Calculated properties

Compound; Symmetry; Case; Method; Remark; log10 of the vacancy-to-host-atom ratio at which half of the argon is trapped at 100 °C; log10 of the vacancy-to-host-atom ratio at which half of the argon is trapped at 400 °C; log10 of the vacancy-to-host-atom ratio at which half of the argon is trapped at 800 °C
TiAlN2; I4_1/amd; Ar bound to the Al vacancy; r²SCAN; "not checked against measurements; the small cell strains the interstitial, raising its energy; the lone vacancy reconstructs, with one Ti atom moved from its own site to a site of Al"; -72.8; -40.3; -25.3